Compound, Symmetry, Case, Method, Remark, Result
gas-phase dissociative electron attachment e⁻ + AuMe3(PMe3) → AuMe2(PMe3)⁻ (as loosely held pieces) + CH3, -, -, CCSD(T)//ωB97X-D3(BJ), not checked against measurements, thermochemical threshold at 0 K 0.40 eV
hydroxylated α-Al2O3(0001) termination with 15.3 μ-OH/nm², -, "N atom (in a molecule with no bond to the surface; bonded to N and C) of intact adsorbed benzotriazole, coverage 0.73 per nm²", PBEsol ΔSCF on r2SCAN+rVV10 geometries, not checked against measurements, core-level N 1s binding-energy shift (relative to N bonded to N and C in gaseous benzotriazole) -1.21 eV
GaAs, -, "F(As) defect, net spin 0 μB at charge +2 and 1 μB at charge +1", HSE, one charge is never the lowest (negative U), "total mass-weighted distortion ΔQ (+2/+1) 5.21 amu^½ Å; max. atomic displacement, +2/+1 0.55 angstrom"
monoclinic (P21/c) Hf0.75Zr0.25O2 with Ti on 3.12% of the cation sites, -, "stress-free, one quasi-random Hf23Zr8TiO64 cell", HSE, -, average low-frequency dielectric constant at constant strain 18.3; lowest eigenvalue of the clamped static dielectric tensor 15.2; intermediate principal value of the clamped static dielectric tensor 18.7; maximum principal value of the clamped static dielectric tensor (constant strain) 20.9
decomposition of H2O* to OH* + H* over Ir(211) in the presence of coadsorbed cyclopentadienyl (Cp) at 1.6 nm⁻², -, 1.82 nm² cell, harmonic transition-state theory on optB88-vdW//rev-vdW-DF2, the same calculation in rev-vdW-DF2 missed its lab check on clean surfaces' barriers, "log10 of the forward rate constant in s⁻¹ at 200 °C 8.2; log10 of the forward rate constant in s⁻¹ at 300 °C 9.0; log10 of the forward rate constant in s⁻¹ at 400 °C 9.6; log10 of the reverse rate constant in s⁻¹ at 300 °C, per site at unit coverages 2.9"
gaseous SbCl3(py), -, name: trichloro(pyridine)antimony, binary-encounter-Bethe (BEB) theory on G0W0 levels//ωB97X-D3(BJ), this method missed its lab check, maximum total electron-impact ionization cross section 28.4 Å²
amorphous As2Se3, -, "reaction Se-Se + H2 → Se-H + H-Se of one molecule with one Se-Se bond, at one 2.36 Å bond picked as typical, with the attacked Se bonded to 1 Se and 1 As, and the leaving Se to 1 Se and 1 As at an angle of 97° to the bond", PBE0-D3(BJ) on r2SCAN+rVV10 geometries, the same calculation in r2SCAN+rVV10 missed its lab check on reaction energies; a learned potential made the glass, "ΔrE relative to the infinitely separated molecule and glass, negative if exoergic -0.05 eV"
a-SiO2 (4.1 OH/nm²), -, "etch step (*O)SiF3 + H(g) → *OH + SiF3(g) (H• breaking the last Si-O back bond, from the O side; once the site has reacted with 2 HF), at a site with one Si that starts bonded to F at 1.56, F at 1.57, F at 1.57 and O at 1.60 Å, whose 1.60 Å bond breaks, 1.45 nm² cell", r2SCAN+rVV10, "one patch of a glass that a learned potential made; one site of one small amorphous model; the surface is metastable, as it has a lower form", "change in outward dipole moment per cell after the reaction step and removal of any gaseous product, relative to the surface before the step 0.16 e Å"
"TiSi2(001) (Strukturbericht C54, clean surface)", -, "Hf atom (in C6H18HfN3; bonded to 3 N, and to 2 Si of the surface) of reacted HfCp(NMe2)3 (split into C6H18HfN3 (on Si and Ti) and C5H5 (on Ti)), coverage 0.64 per nm²", RPBE ΔSCF on r2SCAN+rVV10 geometries, "its lab check passed, but had no case like this; the thin slab distorts; the surface is metastable, as it has a lower form; its calibration, in a metal, may not carry over; other products may be lower; less sure for a transition metal in a compound", "binding energy of the Hf 4f7/2 photoemission line (zero at the Fermi level, calibrated using one measured line) 14.78 eV"
Pca2_1 Hf0.5Zr0.5O2(001) ferroelectric capacitor with Si-terminated CoSi2(001) electrodes under short-circuit boundary conditions, -, "8 cation planes thick, ordered alloy, fluorite-type CoSi2 strained to fit the film, abrupt single-domain model, polarization counted from cubic fluorite, with 1/2 H added for each outermost cation at its top interface", PBEsol with a finer k-mesh on r2SCAN+rVV10 geometries, not checked against measurements; the electrode is strained by up to 5.1%, Eup − E_down per unit area 0.49 J m⁻²
abstraction reaction Ga(C2H5)3 + O → Ga(CH3CH)(C2H5)2 + OH in the gas phase, -, -, transition-state theory with Eckart tunneling on PBE0-D3(BJ)//ωB97X-D3(BJ), "in ωB97M-V at 300 °C it's limited by collisions, so only an upper bound; overstated, as the saddle lies below the reactants; the pair may be trapped as a complex", log10(k∞/cm³ molecule⁻¹ s⁻¹) at 100 °C -9.2; log10(k∞/cm³ molecule⁻¹ s⁻¹) at 200 °C -9.2; log10(k∞/cm³ molecule⁻¹ s⁻¹) at 300 °C -9.1; log10(k∞/cm³ molecule⁻¹ s⁻¹) at 400 °C -9.1
aqueous cleavage of the Ga-N bond of [Ga(OH)3-NH2]⁻ (a cluster model of GaN in an alkali) by F⁻, -, "3 further explicit waters, etchant at 1 mol/L, a path on which the metal first binds the new group", ωB97M-V/SMD//B3LYP-D4, this method missed its lab check; continuum solvation is poor at so high a charge; includes the metal's uptake of water; the metal may hold too few waters, ΔG of TS1 for Ga-F bond formation at 25 °C with respect to the separate reactants 39.8 kJ mol⁻¹
RuSi, Pm-3m, Co(i) defect, optB86b-vdW on r2SCAN geometries, not checked against measurements; a structure wasn't relaxed in its final electronic state, "dissolution energy of Co, referenced to bulk Co 5.20 eV"
clean TiN(100) surface, -, "W atom (in C5O5W; bonded to 5 C, and to Ti of the surface) of the adsorbed product of the step W(CO)6 → W(CO)5* + CO*, coverage 0.86 per nm²", r2SCAN ΔSCF on r2SCAN+rVV10 geometries, "its lab check passed, but had no case like this; the program warned about the relaxation's electronic state; its calibration, in a metal, may not carry over; the product may have lower forms; less sure for a transition metal in a compound", "binding energy of the W 4f7/2 photoemission line (zero at the Fermi level, calibrated using one measured line) 31.32 eV"
clean ZrN(100) surface with an adsorbed Zn_6 cluster, -, unreacted with the surface, r2SCAN+rVV10, "this method missed its lab check; a larger cell may hold a lower, longer shape; the program warned about an electronic state; the flat form isn't level", energy of the heaped or upright form relative to the flat-lying form 0.24 eV
Ga7AlAs8, F-43m, "Ta(i) defect, an ordered alloy", HSE, a lower state may be missing; this method missed its lab check on levels, ZPL position for hole capture by a center of charge +1 0.85 eV; Franck–Condon relaxation energy on hole trapping by the +1 charge state 0.14 eV; PL band maximum ħω_max for radiative capture of a VBM hole in charge state +1 0.72 eV; FWHM at 300 K of the luminescence from hole capture by a centre of charge +1 0.21 eV